Relaxed structures from a DFT study of interstitial H near the interface of amorphous Al2O3 on β-Ga2O3(-201)

They can include metastable forms and reference structures, such as a clean host or a free molecule. Learned potentials proposed many of the starting structures, and made any amorphous part.

A periodic cell (Al48Ga60HO162, charge -1), relaxed in r2SCAN:
271
Lattice="10.5862 0 0 0.3246 10.5813 0 0 0 25.3893" pbc="T T T"
Al 0.463 9.941 0.029
Ga 5.97 8.685 0.127
Ga 3.68 6.661 0.218
Ga 9.88 2.259 0.346
Ga 7.831 0.148 0.417
Ga 1.692 4.239 0.446
O 3.382 4.857 0.822
O 5.451 6.942 0.783
O 7.609 9.079 1.032
O 0.986 2.674 1.085
O 0.401 5.52 1.071
O 4.766 9.954 1.103
O 9.596 0.472 1.178
O 3.884 1.912 1.239
O 6.206 4.023 1.163
O 8.389 6.135 1.159
O 6.654 1.436 1.265
O 2.61 7.696 1.281
O 10.492 8.494 1.307
O 1.853 10.431 1.312
O 8.807 3.39 1.401
Ga 6.458 5.883 2.022
Ga 4.344 3.761 2.088
Ga 2.081 1.6 2.229
Ga 1.043 7.188 2.248
Ga 8.694 8.025 2.183
Ga 3.216 9.275 2.17
Ga 5.072 0.791 2.422
Ga 7.272 2.897 2.487
Ga 9.381 4.948 2.478
Ga 10.847 10.111 2.63
O 4.942 5.309 3.125
O 7.124 7.36 3.149
O 2.766 3.21 3.156
O 3.32 0.383 3.296
O 5.506 2.524 3.333
O 9.896 6.716 3.255
O 7.668 4.639 3.355
O 2.081 6.024 3.414
O 4.296 8.181 3.405
O 1.494 8.831 3.405
O 9.262 9.445 3.447
O 0.634 1.077 3.481
O 6.464 10.248 3.498
O 8.336 1.757 3.585
O 10.528 3.923 3.552
Ga 3.789 6.493 3.96
Ga 5.992 8.53 4.018
Ga 10.015 2.263 4.146
Ga 1.663 4.356 4.067
Ga 7.799 0.096 4.156
Ga 9.751 6.885 5.133
Ga 3.198 0.519 5.159
Ga 5.381 2.649 5.199
Ga 7.56 4.773 5.21
Ga 1.382 8.953 5.254
O 4.905 0.953 5.699
O 7.087 3.077 5.727
O 9.273 5.201 5.709
O 0.856 7.268 5.716
O 3.075 9.423 5.731
O 4.223 3.847 5.924
O 1.495 4.481 5.922
O 6.405 5.969 5.928
O 3.668 6.601 5.855
O 8.602 8.061 5.932
O 5.863 8.71 5.89
O 7.691 0.259 5.988
O 2.064 1.715 5.956
O 9.879 2.39 5.986
O 10.789 10.169 5.964
Ga 4.857 5.382 6.948
Ga 1.902 6.228 6.945
Ga 4.101 8.349 6.941
Ga 0.505 1.131 6.987
Ga 8.111 2.027 7.004
Ga 2.685 3.253 6.975
Ga 10.296 4.137 6.98
Ga 7.051 7.492 6.964
Ga 9.233 9.587 6.993
Ga 6.26 10.483 6.975
O 2.522 7.776 7.929
O 9.323 0.78 7.987
O 6.551 1.452 7.982
O 0.924 2.896 7.988
O 8.74 3.568 7.997
O 3.104 5.018 7.968
O 0.356 5.651 7.987
O 5.279 7.124 7.964
O 7.459 9.228 7.981
O 4.71 9.898 7.956
O 1.548 0.048 8.192
O 3.74 2.186 8.185
O 5.911 4.304 8.178
O 8.095 6.413 8.183
O 10.288 8.505 8.186
Ga 3.237 0.51 8.75
Ga 5.415 2.64 8.799
Ga 7.586 4.757 8.797
Ga 9.784 6.838 8.784
Ga 1.391 8.949 8.78
Ga 2.972 5.154 9.847
Ga 9.189 0.915 9.852
Ga 0.791 3.039 9.857
Ga 5.159 7.257 9.851
Ga 7.339 9.372 9.864
O 9.05 9.803 10.349
O 0.309 1.346 10.379
O 2.498 3.462 10.377
O 4.674 5.568 10.367
O 6.858 7.683 10.397
O 5.838 0.039 10.524
O 3.947 8.457 10.522
O 3.097 0.659 10.602
O 8.029 2.092 10.639
O 5.297 2.78 10.648
O 10.226 4.221 10.649
O 7.502 4.87 10.645
O 9.69 6.953 10.63
O 1.244 9.084 10.624
O 1.842 6.34 10.67
Ga 4.6 10.011 11.532
Ga 1.324 0.29 11.642
Ga 10.106 8.743 11.617
Ga 6.473 1.494 11.674
Ga 3.517 2.432 11.678
Ga 8.658 3.643 11.665
Ga 5.68 4.502 11.666
Ga 0.263 5.768 11.694
Ga 7.884 6.625 11.718
Ga 2.485 7.869 11.688
O 8.585 8.201 12.549
O 1.96 1.826 12.625
O 4.109 3.977 12.649
O 6.285 6.003 12.595
O 2.822 9.627 12.649
O 10.679 10.298 12.612
O 4.713 1.222 12.703
O 6.931 3.266 12.734
O 5.553 9.025 12.729
O 7.465 0.355 12.849
O 9.692 2.558 12.84
O 9.112 5.413 12.799
O 0.711 7.525 12.778
O 1.312 4.693 12.86
O 3.554 6.887 12.96
Ga 9.15 0.87 13.341
Ga 0.8 3.017 13.389
Ga 7.29 9.192 13.446
Ga 2.993 5.21 13.451
Ga 5.311 7.332 13.515
H 6.906 7.661 13.953
Al 2.795 9.722 14.42
Al 4.669 1.2 14.505
Al 6.874 3.377 14.528
Al 9.129 5.479 14.633
Al 0.552 7.641 14.586
O 6.286 1.762 15.012
O 4.442 10.151 14.957
O 1.296 0.233 15.148
O 8.534 3.849 15.091
O 0.186 5.975 15.121
O 9.072 0.98 15.189
O 0.727 2.905 15.217
O 5.664 4.524 15.222
O 2.153 8.235 15.152
O 3.52 2.301 15.349
O 2.867 5.037 15.258
O 7.252 9.537 15.319
O 9.973 8.746 15.399
O 8.028 6.608 15.456
O 5.202 7.336 15.463
Al 1.855 1.709 15.994
Al 6.382 6.073 15.977
Al 7.294 0.655 16.113
Al 4.054 3.891 16.088
Al 9.634 2.713 16.209
Al 5.548 9.046 16.206
Al 10.487 10.349 16.17
Al 1.361 5.164 16.439
Al 8.449 8.305 16.453
Al 2.343 8.312 16.949
O 5.635 0.139 17.108
O 0.097 1.367 17.124
O 7.97 2.234 17.105
O 10.482 4.174 17.18
O 3.926 9.076 17.298
O 8.74 10.2 17.256
O 2.645 4.186 17.435
O 1.512 6.788 17.354
O 6.757 8.09 17.379
O 6.864 5.244 17.461
O 1.032 9.447 17.459
O 2.591 1.058 17.554
O 5.076 3.482 17.666
O 9.312 7.204 17.739
Al 4.078 0.165 17.931
Al 6.96 3.405 18.1
Al 1.07 0.423 18.279
Al 8.186 5.957 18.363
Al 3.81 4.119 18.719
Al 0.33 7.434 18.689
Al 7.796 0.567 18.803
Al 10.22 4.119 18.909
O 8.47 4.27 18.985
Al 6.631 8.291 19.136
O 6.62 1.93 19.199
O 10.723 5.749 19.562
O 2.102 7.909 19.649
O 4.35 0.459 19.688
O 4.178 5.563 19.668
O 7.479 6.819 19.74
O 4.925 8.348 19.732
O 7.543 9.659 19.722
O 9.139 0.703 19.895
O 0.459 2.885 19.866
O 10.3 8.593 19.935
O 1.163 0.179 19.955
O 3.487 2.955 20.015
Al 3.611 7.179 20.114
Al 5.206 2.073 20.291
Al 1.936 3.077 20.821
Al 4.403 9.72 20.805
Al 10.526 1.286 20.896
Al 1.229 9.113 20.852
Al 9.053 9.622 20.861
O 5.815 3.727 20.991
Al 5.03 5.305 21.346
Al 0.331 5.826 21.305
Al 7.989 6.504 21.402
O 1.666 4.663 21.682
O 9.243 5.247 21.846
O 4.087 6.867 21.807
O 2.907 9.437 21.782
O 8.642 8.043 21.933
O 10.6 10.253 21.926
O 5.391 1.484 21.993
O 1.576 1.83 21.958
O 0.901 7.326 22.014
O 6.409 6.244 22.089
O 5.536 9.325 22.098
O 9.498 2.219 22.243
O 8.142 10.56 22.327
Al 6.158 0.076 22.751
Al 5.611 3.145 22.775
O 4.295 4.422 22.786
Al 5.482 7.647 22.83
Al 8.895 3.745 22.899
Al 9.264 0.652 23.213
Al 2.65 4.763 23.178
O 7.199 3.711 23.504
Al 3.103 9.413 23.566
Al 1.741 1.722 23.68
Al 0.976 7.372 23.743
Al 8.625 8.296 23.679
O 6.916 7.968 23.999
O 3.058 0.534 24.11
O 2.065 3.407 24.158
O 2.192 6.134 24.225
O 9.863 7.045 24.249
O 4.266 8.159 24.195
O 1.526 8.954 24.269
O 0.241 1.03 24.362
O 5.278 2.425 24.421
O 9.762 4.147 24.411
O 9.415 9.731 24.406
O 6.204 10.503 24.508
O 8.263 1.673 24.68
Al 4.495 0.976 25.15
Al 6.829 2.885 25.157
Al 9.585 5.657 25.299

A periodic cell (Al48Ga60HO162, charge -1), relaxed in r2SCAN:
271
Lattice="10.5862 0 0 0.3246 10.5813 0 0 0 25.3893" pbc="T T T"
Al 0.465 9.942 0.035
Ga 5.971 8.688 0.131
Ga 3.682 6.662 0.222
Ga 7.831 0.148 0.42
Ga 9.881 2.256 0.355
Ga 1.693 4.239 0.455
O 3.382 4.859 0.831
O 5.453 6.942 0.787
O 7.609 9.081 1.041
O 0.987 2.673 1.092
O 0.403 5.522 1.075
O 4.769 9.953 1.111
O 9.597 0.471 1.184
O 3.885 1.911 1.245
O 6.205 4.024 1.166
O 8.393 6.141 1.162
O 6.654 1.435 1.27
O 2.615 7.696 1.29
O 10.498 8.494 1.314
O 1.857 10.429 1.318
O 8.804 3.395 1.394
Ga 6.457 5.885 2.028
Ga 4.346 3.761 2.092
Ga 2.085 1.597 2.234
Ga 8.697 8.024 2.186
Ga 3.223 9.272 2.178
Ga 1.048 7.186 2.253
Ga 5.075 0.788 2.426
Ga 7.271 2.899 2.486
Ga 9.381 4.95 2.477
Ga 10.854 10.106 2.635
O 4.943 5.307 3.133
O 2.768 3.207 3.159
O 7.128 7.359 3.155
O 3.325 0.377 3.306
O 5.508 2.523 3.335
O 9.902 6.715 3.258
O 7.669 4.639 3.355
O 2.084 6.025 3.424
O 4.301 8.178 3.418
O 1.503 8.829 3.415
O 0.64 1.073 3.484
O 10.528 3.92 3.544
O 9.268 9.443 3.451
O 6.464 10.245 3.507
O 8.341 1.759 3.575
Ga 3.794 6.49 3.974
Ga 5.997 8.526 4.031
Ga 7.804 0.1 4.144
Ga 10.02 2.26 4.142
Ga 1.661 4.353 4.062
Ga 9.752 6.879 5.134
Ga 3.209 0.502 5.17
Ga 5.385 2.652 5.198
Ga 7.561 4.772 5.211
Ga 1.405 8.942 5.263
O 4.912 0.955 5.706
O 7.096 3.07 5.724
O 9.279 5.19 5.702
O 0.856 7.265 5.728
O 3.093 9.41 5.763
O 4.225 3.845 5.925
O 1.485 4.468 5.915
O 6.404 5.971 5.922
O 3.668 6.6 5.87
O 8.606 8.056 5.932
O 5.869 8.709 5.904
O 7.709 0.268 5.975
O 2.074 1.701 5.961
O 9.891 2.372 5.98
O 10.81 10.157 5.975
Ga 1.906 6.224 6.941
Ga 0.519 1.121 6.994
Ga 8.124 2.008 6.993
Ga 2.689 3.242 6.967
Ga 10.31 4.127 6.967
Ga 4.86 5.389 6.961
Ga 7.048 7.485 6.978
Ga 4.117 8.336 6.997
Ga 9.247 9.581 6.977
Ga 6.267 10.478 6.959
O 3.079 4.995 7.943
O 7.488 9.255 7.948
O 9.336 0.767 7.997
O 6.566 1.429 7.997
O 0.927 2.883 7.988
O 8.768 3.537 7.985
O 0.365 5.643 7.997
O 5.298 7.106 8.001
O 2.525 7.764 7.96
O 4.734 9.895 7.984
O 5.94 4.271 8.126
O 8.133 6.379 8.135
O 1.562 0.045 8.218
O 3.737 2.173 8.194
O 10.289 8.51 8.206
Ga 7.609 4.73 8.747
Ga 3.254 0.496 8.784
Ga 5.418 2.634 8.773
Ga 9.791 6.837 8.779
Ga 1.393 8.947 8.796
Ga 2.912 5.131 9.811
Ga 7.368 9.423 9.809
Ga 9.209 0.913 9.861
Ga 0.779 3.027 9.854
Ga 5.26 7.155 9.981
O 4.642 5.441 10.212
O 6.995 7.708 10.22
O 0.322 1.337 10.403
O 2.481 3.436 10.383
O 9.067 9.809 10.396
O 3.135 0.606 10.64
O 8.038 2.097 10.634
O 5.298 2.739 10.632
O 10.229 4.234 10.638
O 7.523 4.844 10.585
O 9.693 6.984 10.643
O 4.055 8.382 10.648
O 6.187 10.561 10.625
O 1.833 6.332 10.682
O 1.283 9.071 10.65
Ga 1.368 0.258 11.637
Ga 8.654 3.665 11.649
Ga 5.659 4.505 11.586
Ga 7.901 6.658 11.594
Ga 6.479 1.518 11.655
Ga 3.523 2.393 11.663
Ga 0.257 5.766 11.702
Ga 2.506 7.838 11.706
Ga 10.095 8.736 11.671
Ga 4.668 9.929 11.666
O 6.09 6.287 12.04
O 1.975 1.804 12.639
O 4.116 3.962 12.623
O 8.516 8.173 12.636
O 10.708 10.289 12.632
O 4.73 1.165 12.719
O 6.9 3.35 12.714
O 2.887 9.595 12.683
O 7.526 0.439 12.83
O 9.698 2.589 12.828
O 9.066 5.446 12.762
O 0.689 7.534 12.796
O 1.295 4.68 12.859
O 5.694 8.866 12.894
O 3.514 6.828 13.01
Ga 9.216 0.906 13.353
Ga 0.81 3.004 13.389
Ga 7.37 9.346 13.438
Ga 2.973 5.143 13.476
Ga 5.292 7.14 13.538
H 6.485 5.965 14.063
Al 4.66 1.207 14.532
Al 6.84 3.383 14.526
Al 2.807 9.716 14.456
Al 9.102 5.544 14.607
Al 0.557 7.652 14.618
O 6.306 1.733 14.965
O 4.446 10.159 14.966
O 8.505 3.908 15.065
O 10.764 5.981 15.114
O 1.292 0.232 15.153
O 9.083 0.999 15.188
O 0.707 2.902 15.213
O 2.161 8.233 15.183
O 5.558 4.364 15.301
O 2.835 5.003 15.28
O 7.273 9.51 15.277
O 3.494 2.282 15.374
O 8.091 6.751 15.447
O 5.256 7.418 15.447
O 9.994 8.781 15.412
Al 6.406 6.031 15.767
Al 1.827 1.707 16.011
Al 7.298 0.684 16.116
Al 4.017 3.857 16.149
Al 9.619 2.753 16.201
Al 5.558 9.061 16.215
Al 10.497 10.37 16.181
Al 1.346 5.176 16.454
Al 8.459 8.317 16.461
Al 2.342 8.328 16.985
O 5.633 0.177 17.071
O 0.099 1.387 17.128
O 7.955 2.284 17.057
O 10.471 4.186 17.184
O 6.878 5.272 17.328
O 3.928 9.099 17.311
O 8.729 10.241 17.256
O 1.5 6.799 17.364
O 6.778 8.181 17.404
O 2.634 4.195 17.472
O 1.032 9.47 17.476
O 2.585 1.072 17.569
O 5.067 3.483 17.752
O 9.314 7.226 17.758
Al 4.082 0.189 17.924
Al 6.948 3.434 18.069
Al 1.066 0.443 18.297
Al 8.134 5.995 18.305
Al 0.319 7.436 18.707
Al 7.795 0.563 18.827
Al 3.793 4.139 18.766
Al 10.188 4.144 18.916
O 8.433 4.315 18.956
Al 6.622 8.316 19.148
O 6.648 1.941 19.193
O 10.727 5.758 19.574
O 4.366 0.48 19.68
O 4.168 5.587 19.694
O 7.448 6.821 19.722
O 2.103 7.928 19.65
O 4.919 8.37 19.748
O 7.542 9.671 19.75
O 9.147 0.705 19.903
O 0.431 2.909 19.879
O 10.303 8.605 19.947
O 1.165 0.199 19.971
O 3.472 2.969 20.051
Al 3.608 7.204 20.138
Al 5.222 2.095 20.28
Al 1.913 3.091 20.834
Al 4.407 9.75 20.809
Al 10.519 1.298 20.911
Al 1.231 9.129 20.858
Al 9.057 9.624 20.876
O 5.814 3.743 20.994
Al 0.326 5.835 21.317
Al 5.027 5.32 21.359
Al 7.981 6.505 21.381
O 1.657 4.673 21.701
O 9.235 5.25 21.841
O 4.085 6.883 21.829
O 2.91 9.453 21.785
O 8.64 8.039 21.928
O 10.601 10.259 21.938
O 5.403 1.495 21.986
O 1.557 1.843 21.97
O 0.904 7.334 22.02
O 6.409 6.257 22.09
O 5.532 9.342 22.107
O 9.487 2.223 22.252
O 8.146 10.557 22.342
Al 6.161 0.089 22.757
Al 5.61 3.153 22.775
O 4.297 4.433 22.797
Al 5.485 7.661 22.835
Al 8.892 3.753 22.901
Al 9.264 0.657 23.225
Al 2.651 4.769 23.188
O 7.198 3.717 23.509
Al 3.109 9.421 23.57
Al 1.739 1.728 23.688
Al 0.982 7.379 23.748
Al 8.627 8.299 23.675
O 6.919 7.976 24.002
O 3.059 0.543 24.113
O 2.069 3.412 24.167
O 2.197 6.142 24.234
O 9.867 7.051 24.25
O 4.272 8.172 24.207
O 1.532 8.96 24.274
O 0.241 1.034 24.371
O 5.279 2.429 24.422
O 9.764 4.158 24.409
O 9.418 9.731 24.414
O 6.207 10.51 24.515
O 8.263 1.674 24.686
Al 4.498 0.981 25.153
Al 6.831 2.89 25.158
Al 9.588 5.664 25.3

A periodic cell (Al48Ga60HO162, net moment 1 μB), relaxed in r2SCAN:
271
Lattice="10.5862 0 0 0.3246 10.5813 0 0 0 25.3893" pbc="T T T"
Al 0.456 9.935 0.028
Ga 5.966 8.681 0.125
Ga 3.675 6.657 0.217
Ga 9.875 2.254 0.347
Ga 7.824 0.144 0.418
Ga 1.686 4.235 0.446
O 3.376 4.855 0.821
O 5.445 6.94 0.784
O 7.602 9.075 1.035
O 0.981 2.67 1.086
O 0.395 5.516 1.071
O 4.761 9.951 1.103
O 9.588 0.467 1.177
O 3.879 1.909 1.239
O 6.203 4.018 1.161
O 8.385 6.133 1.162
O 6.649 1.432 1.264
O 2.607 7.692 1.282
O 10.486 8.49 1.307
O 1.846 10.428 1.312
O 8.808 3.385 1.405
Ga 6.455 5.881 2.02
Ga 4.34 3.759 2.086
Ga 2.077 1.598 2.23
Ga 1.038 7.184 2.244
Ga 8.69 8.022 2.183
Ga 3.212 9.273 2.166
Ga 5.069 0.789 2.419
Ga 7.27 2.895 2.483
Ga 9.381 4.944 2.477
Ga 10.842 10.109 2.628
O 4.939 5.305 3.127
O 2.764 3.207 3.161
O 7.121 7.356 3.153
O 3.317 0.381 3.297
O 5.505 2.521 3.334
O 9.895 6.713 3.257
O 7.667 4.634 3.358
O 2.074 6.027 3.422
O 4.289 8.183 3.413
O 1.489 8.829 3.405
O 0.63 1.073 3.486
O 9.259 9.443 3.453
O 6.457 10.25 3.506
O 8.329 1.76 3.595
O 10.523 3.924 3.564
Ga 3.785 6.492 3.954
Ga 5.988 8.53 4.014
Ga 10.011 2.26 4.148
Ga 1.661 4.354 4.068
Ga 7.795 0.096 4.155
Ga 9.756 6.883 5.13
Ga 3.196 0.52 5.155
Ga 5.382 2.645 5.194
Ga 7.563 4.768 5.208
Ga 1.383 8.953 5.247
O 4.899 0.955 5.713
O 7.08 3.079 5.747
O 9.271 5.205 5.721
O 0.854 7.275 5.736
O 3.071 9.428 5.745
O 4.227 3.84 5.937
O 1.499 4.486 5.93
O 6.412 5.963 5.939
O 3.669 6.601 5.859
O 8.609 8.057 5.942
O 5.865 8.707 5.895
O 7.689 0.258 5.993
O 2.064 1.716 5.958
O 9.875 2.389 5.994
O 10.795 10.167 5.975
Ga 4.858 5.38 6.94
Ga 1.907 6.228 6.949
Ga 4.104 8.348 6.934
Ga 0.507 1.133 6.985
Ga 8.111 2.026 7.011
Ga 2.684 3.249 6.972
Ga 10.295 4.141 6.98
Ga 7.058 7.488 6.957
Ga 9.235 9.589 6.985
Ga 6.259 10.48 6.972
O 9.321 0.776 7.999
O 6.55 1.443 8.001
O 0.925 2.901 7.986
O 8.739 3.571 8.008
O 3.113 5.019 7.982
O 0.36 5.654 7.999
O 5.28 7.12 7.966
O 2.536 7.773 7.951
O 7.463 9.228 7.985
O 4.72 9.885 7.975
O 1.551 0.059 8.207
O 3.729 2.186 8.201
O 5.9 4.319 8.204
O 8.094 6.418 8.203
O 10.277 8.52 8.208
Ga 3.247 0.501 8.76
Ga 5.408 2.646 8.784
Ga 7.584 4.758 8.8
Ga 9.787 6.844 8.781
Ga 1.39 8.955 8.762
Ga 0.792 3.047 9.845
Ga 5.17 7.255 9.833
Ga 9.199 0.916 9.858
Ga 2.985 5.151 9.851
Ga 7.347 9.364 9.85
O 0.317 1.358 10.384
O 2.495 3.468 10.396
O 4.677 5.587 10.425
O 6.863 7.678 10.396
O 9.041 9.81 10.402
O 3.125 0.637 10.619
O 8.036 2.126 10.605
O 5.292 2.78 10.646
O 10.217 4.231 10.631
O 9.685 6.98 10.643
O 4.017 8.443 10.618
O 1.268 9.078 10.618
O 6.179 10.579 10.586
O 7.477 4.893 10.666
O 1.836 6.335 10.664
Ga 1.371 0.288 11.603
Ga 6.477 1.538 11.617
Ga 10.092 8.732 11.639
Ga 4.657 9.986 11.631
Ga 3.529 2.416 11.66
Ga 8.67 3.645 11.663
Ga 5.696 4.536 11.707
Ga 0.262 5.758 11.676
Ga 7.883 6.614 11.681
Ga 2.466 7.875 11.654
O 1.984 1.814 12.635
O 8.511 8.151 12.6
O 10.731 10.3 12.575
O 4.723 1.178 12.704
O 6.927 3.311 12.727
O 4.126 3.962 12.663
O 6.32 6.072 12.699
O 2.885 9.612 12.664
O 7.49 0.488 12.814
O 9.701 2.552 12.84
O 9.121 5.408 12.768
O 0.687 7.539 12.783
O 5.714 8.932 12.841
O 1.295 4.678 12.855
O 3.467 6.855 12.95
Ga 9.207 0.854 13.364
Ga 0.807 2.996 13.388
Ga 7.421 9.371 13.421
Ga 2.967 5.156 13.453
Ga 5.171 7.293 13.458
H 9.308 9.496 14.18
Al 2.786 9.75 14.431
Al 4.665 1.218 14.506
Al 6.882 3.385 14.522
Al 9.13 5.503 14.589
Al 0.599 7.618 14.59
O 4.441 10.166 14.944
O 6.292 1.767 14.998
O 1.286 0.261 15.149
O 8.533 3.886 15.079
O 0.184 5.973 15.114
O 9.095 1.032 15.214
O 0.741 2.936 15.224
O 5.662 4.534 15.202
O 2.171 8.248 15.162
O 3.525 2.319 15.349
O 2.878 5.061 15.265
O 8.01 6.694 15.315
O 5.329 7.379 15.312
O 7.237 9.495 15.277
O 10.006 8.751 15.414
Al 6.428 6.072 15.91
Al 1.859 1.733 16.01
Al 7.291 0.687 16.124
Al 4.061 3.906 16.092
Al 9.633 2.743 16.209
Al 5.549 9.062 16.163
Al 10.501 10.395 16.206
Al 1.352 5.153 16.444
Al 8.424 8.305 16.46
Al 2.338 8.321 16.971
O 5.644 0.142 17.072
O 0.113 1.396 17.143
O 7.962 2.255 17.086
O 10.464 4.186 17.187
O 8.728 10.2 17.232
O 1.494 6.792 17.338
O 3.946 9.059 17.264
O 2.637 4.171 17.427
O 6.923 5.255 17.39
O 6.734 8.089 17.352
O 2.61 1.05 17.548
O 1.039 9.476 17.454
O 5.085 3.522 17.663
O 9.3 7.2 17.706
Al 4.093 0.152 17.923
Al 6.961 3.41 18.096
Al 1.088 0.445 18.296
Al 8.198 5.947 18.365
Al 3.799 4.116 18.722
Al 0.321 7.42 18.694
Al 7.784 0.554 18.82
Al 10.205 4.104 18.92
O 8.451 4.259 18.99
Al 6.614 8.276 19.123
O 6.609 1.921 19.178
O 10.696 5.747 19.557
O 2.093 7.906 19.622
O 4.357 0.445 19.674
O 4.163 5.561 19.662
O 7.471 6.809 19.725
O 4.911 8.342 19.718
O 7.536 9.641 19.704
O 9.137 0.693 19.889
O 0.456 2.875 19.861
O 10.291 8.587 19.922
O 1.164 0.174 19.963
O 3.477 2.94 20.003
Al 3.597 7.175 20.117
Al 5.201 2.067 20.288
Al 1.931 3.069 20.825
Al 4.4 9.714 20.803
Al 10.519 1.277 20.905
Al 1.22 9.103 20.854
Al 9.046 9.608 20.866
O 5.804 3.72 20.977
Al 5.019 5.298 21.343
Al 0.318 5.82 21.307
Al 7.978 6.496 21.397
O 1.657 4.659 21.675
O 9.233 5.238 21.839
O 4.077 6.86 21.803
O 2.903 9.424 21.774
O 8.635 8.034 21.926
O 10.591 10.24 21.921
O 5.384 1.475 21.984
O 1.566 1.824 21.96
O 0.896 7.325 22.001
O 6.399 6.238 22.078
O 5.535 9.316 22.088
O 9.489 2.21 22.238
O 8.135 10.554 22.317
Al 6.152 0.069 22.75
Al 5.601 3.136 22.77
O 4.282 4.409 22.774
Al 5.475 7.64 22.829
Al 8.885 3.736 22.899
Al 9.252 0.646 23.216
Al 2.64 4.757 23.176
O 7.188 3.703 23.496
Al 3.096 9.407 23.563
Al 1.733 1.716 23.683
Al 0.972 7.368 23.735
Al 8.619 8.287 23.677
O 6.91 7.959 23.995
O 3.051 0.528 24.106
O 2.055 3.403 24.156
O 2.185 6.131 24.218
O 9.858 7.037 24.24
O 4.26 8.154 24.192
O 1.518 8.95 24.264
O 0.232 1.024 24.36
O 5.268 2.417 24.415
O 9.751 4.143 24.409
O 9.405 9.725 24.402
O 6.197 10.496 24.506
O 8.255 1.668 24.678
Al 4.486 0.969 25.149
Al 6.819 2.879 25.152
Al 9.579 5.653 25.298
